SnH2Br2 (C2/c) / rVV10 / electron effective mass: 0.43 m0
VAg$_{2}$LiS$_{3}$Se (No. 8) / HSE (remark: doubtful) / electron effective mass: 2.73 m0